MoAsBr (#160), P = 1 GPa | DFT-LDA (remark: without LO-TO splitting) | highest Γ-point phonon frequency: 313 1/cm
BAl₅N₆ (#156) | GGA-PBEsol | cell volume per atom: 9.7 Å3/atom